DFT results

Calculations on H2O adsorbed on a full inhibitor layer of methanethiol (bound by MeSH → CH3S* + ½ H2; 8.1 per nm²) on clean (110) surface of tungsten (1.48 nm² supercell) with r2SCAN+rVV10 (remark: this method missed its lab check on layers' densities and losses) yield a ΔE_ads for the molecularly adsorbed state (negative = stable) of -0.34 eV.
With optB88-vdW//r2SCAN+rVV10, we obtain for the reaction imidazole → C3H3N2* + H* (by C-H scission) on clean (0001) surface of ruthenium (1.01 nm² supercell) (remark: r2SCAN+rVV10 missed its lab check on barriers; a lower path may exist) a surface reaction barrier starting from the adsorbed state of 0.39 eV and a transition-state energy referenced to the reactants at infinite separation of -1.16 eV.
Calculations on the reaction [C4H9S]* + Ru(C6H6)(chd) → [C4H9S]Ru(C6H6)* + chd (Ru(C6H6)(chd) = (benzene)(1,3-cyclohexadiene)ruthenium) at a full inhibitor layer of butanethiol (bound by BuSH → C4H9S* + ½ H2; 6.1 per nm²), less one molecule per cell, on clean (111) surface of copper (10 Pa gas pressure, 1.48 nm² cell) with transition-state theory on optB88-vdW//r2SCAN+rVV10 (remark: not checked against measurements; from a constrained structure, not a true saddle; its electronic state is in doubt; with estimated vibrations) yield a log10 of the first-order rate constant for reaction of the adsorbed species, in s⁻¹, at 250 °C of -26.1.
Calculations on MoCl5 adsorbed on a full inhibitor layer of acetylacetone (enol) (bound by Hacac + OH* → C5H7O2* + H2O; 3.3 per nm²) on amorphous HfO2 with 6.7 OH per nm² (1.19 nm² cell) with transition-state theory on rev-vdW-DF2//r2SCAN+rVV10 (remark: not checked against measurements; an electron may have moved between the precursor and the surface; one patch of a glass that a learned potential made; the adsorbed precursor is ionized, so this holds only at about one per cell; with estimated vibrations) yield an Arrhenius activation energy for molecular desorption (400 °C) of 0.69 eV, a log10 of the rate coefficient for molecular desorption in s⁻¹ at 250 °C of 9.7, a log10 of the rate coefficient for molecular desorption in s⁻¹ at 400 °C of 11.2 and a log10 of the rate coefficient for molecular desorption in s⁻¹ at 550 °C of 12.1.
Calculations on HfCl4 adsorbed on a full inhibitor layer of benzoic acid (bound by PhCOOH + OH* → C7H5O2* + H2O; 3.4 per nm²), less one molecule per cell, on amorphous SiO2 with 4.1 OH per nm² (1.45 nm² cell) with transition-state theory on HSE06-D3(BJ)//r2SCAN+rVV10 (remark: not checked against measurements; one patch of a glass that a learned potential made; the slab has a lower form; with estimated vibrations) yield an Arrhenius activation energy for molecular desorption (250 °C) of 1.59 eV, a log10 of the rate coefficient for molecular desorption in s⁻¹ at 150 °C of -0.7, a log10 of the rate coefficient for molecular desorption in s⁻¹ at 250 °C of 3.0 and a log10 of the rate coefficient for molecular desorption in s⁻¹ at 350 °C of 5.4.
With RPBE//r2SCAN+rVV10, we obtain for the reaction Ru(EtCp)(NC4H4) → Ru(NC4H4)* + EtCp* (Ru(EtCp)(NC4H4) = (ethylcyclopentadienyl)(pyrrolyl)ruthenium) on pristine (100) surface of TiN (1.16 nm² supercell) (remark: r2SCAN+rVV10 missed its lab check on barriers; crowded by its periodic images) a transition-state energy referenced to the reactants at infinite separation of 2.29 eV and a max ΔE‡ from a minimum on the path of 2.43 eV.
With transition-state theory on HSE06-D3(BJ)//r2SCAN+rVV10, we obtain for MoCl5 adsorbed on a full inhibitor layer of FC6H4NH2 (bound by FC6H4NH2 + OH* → C6H5NF* + H2O; 3.6 per nm²), less one molecule per cell, on amorphous Al2O3 with 7.2×10¹⁴ OH/cm² (10 Pa gas pressure, 1.11 nm² cell) (remark: not checked against measurements; one patch of a glass that a learned potential made; the slab has a lower form; with estimated vibrations) a log10(equilibrium coverage) of the molecularly adsorbed species at 400 °C, as a fraction of sites and with reactions neglected of -2.6.